DFT results

According to r2SCAN+SOC, a (110)-oriented surface of L21 MnRh2Al (4.2 Å film) has a D(E) averaged from about 0.2 eV below to about 0.2 eV above EF of 0.685 states/eV per atom, a maximum site-projected spin moment of 4.092 Bohr magnetons and a maximum on-site orbital magnetic moment (absolute value) of 0.006 Bohr magnetons.
According to r2SCAN+D3(BJ), a 2D form of TiSnSSe3 [Pm, No. 6] (1 layer) has an average nearest-neighbor distance of 2.550 Å, a geometric thickness (center to center of the outermost atoms) of 3.140 Å, an a-axis lattice constant of 3.608 Å and a b-axis lattice constant of 6.496 Å.
According to vdW-DF2, SrAu2SnS4 [I222, No. 23] has an electron band mass of 0.43 m_e.
According to DFT (PBEsol), sulfur at the antimony position (6-fold site) in indium antimonide-IV [Cmcm, No. 63] (1 in 12) has a D(E) averaged from about 0.4 eV below to about 0.4 eV above EF of 0.367 states/eV per atom.
According to hybrid DFT (HSE06), a neutral sulfur monovacancy (site 2 of 6) in Cd6HgS6Se [R3m, No. 160] (42-atom cell) has a calculated largest spacing between adjacent energy levels near the Fermi level of 1.415 eV and a calculated electronic gap between occupied and empty levels of 1.415 eV.
According to DFT (LDA), the (100) surface of MgZn2Te3 [I-4m2] (8.7 Å film) has a calculated band gap Eg of 1.83 eV.
At the HISS level, sodium at the titanium position in dititanium carbide [I4_1/amd, No. 141] (1 in 16) shows a D(E) averaged from about 0.4 eV below to about 0.4 eV above EF of 0.395 states/eV per atom.
According to DFT (PBEsol), a (11-20)-oriented surface of ordered AlP0.2As0.2Sb0.6 [R3m, No. 160] (6.3 Å film) has an ionization potential (IP) of 5.10 eV.
According to DFT (r2SCAN), a neutral Se vacancy (site 6 of 7) in GeGa4Se7 [Pc] (48-atom cell) has an average outward displacement of the defect's nearest neighbors of -0.378 Å and a maximum change in position of a host atom of 0.487 Å.
According to DFT (r2SCAN), a (010)-oriented surface of Cs2Tl3Cl5 [C2/m, No. 12] (9.1 Å film) has an ionization potential (IP) of 5.20 eV.
At the DFT (r2SCAN) level, a neutral iridium monovacancy (site 3 of 3) in Ca2Ir5B4 [Fmmm, No. 69] (44-atom cell) shows an average outward displacement of the defect's nearest neighbors of 0.006 Å and a maximum change in position of a host atom of 0.123 Å.
According to hybrid DFT (HSE06), a neutral molybdenum monovacancy (site 3 of 3) in Mo3Rh5 [Amm2, No. 38] (32-atom cell, Mo-rich) (remark: doubtful: it includes the strain energy of another functional's geometry) has a formation energy of 2.74 eV.
At the DFT (PBEsol) level, Mo2Ga2C [P6_3/mmc, No. 194] shows a C33 of 372.9 GPa, a C44 of 84.19 GPa and a Poisson's ratio (Voigt–Reuss–Hill average) of 0.268.
At the DFT (r2SCAN) level, Ag2BiSbSe4 [Imma] shows an a-axis lattice constant of 8.200 Å, a b-axis lattice constant of 8.252 Å and a unit-cell edge length c of 11.55 Å.
At the DFT (LDA) level, Rb2TiF5 [P4/mmm, No. 123] shows a D(E) averaged from about 0.4 eV below to about 0.4 eV above EF of 0.398 states/eV per atom, a spin polarization around the Fermi energy of 95.24 % and a maximum site-projected spin moment of 0.867 Bohr magnetons.
According to HISS, a (010)-oriented surface of Ru3Co2Ni2 [Cm, No. 8] (5.1 Å film) (remark: doubtful: the run may have ended in a false, metastable or unconverged electronic or spin state) has a work function Φ of 4.12 eV.
According to hybrid DFT (HSE06), a neutral yttrium monovacancy in Y2Ni4CuP3 [P-4m2, No. 115] (40-atom cell, from the pure elements) (remark: doubtful: it includes the strain energy of another functional's geometry) has a formation energy of 5.01 eV.
According to DFT (PBEsol), the (100) surface of SrCl4 [P-1] (5.1 Å film) has an ionization potential (IP) of 7.57 eV.
According to SevenNet-0 (machine-learned potential), a neutral platinum monovacancy (site 3 of 5) in Ti3MnPt12 [P4/mmm, No. 123] (32-atom cell, from the pure elements) has a formation energy of 1.23 eV.
At the HISS level, a neutral Co vacancy in TiCoAl4 [Amm2] (36-atom cell) shows a D(E) averaged from about 0.4 eV below to about 0.4 eV above EF of 0.357 states/eV per atom.
According to DD-r2SCANH, tin at the lead position in FrPbF3 [R3c, No. 161] (1 in 6) has a calculated largest spacing between adjacent energy levels near the Fermi level of 5.887 eV and a calculated electronic gap between occupied and empty levels of 5.887 eV.
At the r2SCAN+SOC level, germanium at the carbon position (site 2 of 3) in NbSi4C5 [I-4m2, No. 119] (1 in 25) shows a D(E) averaged from about 0.4 eV below to about 0.4 eV above EF of 0.283 states/eV per atom.
At the DFT (LDA) level, a neutral arsenic monovacancy (site 2 of 2) in In4NAs3 [Amm2, No. 38] (32-atom cell) shows a D(E) averaged from about 0.4 eV below to about 0.4 eV above EF of 0.141 states/eV per atom.
At the BEEF-vdW level, a (001) slab of Ti3SiC (about 12 Å thick (on the ordered crystal's own axes), with Ta for the outermost Ti) shows a work function Φ of 4.41 eV.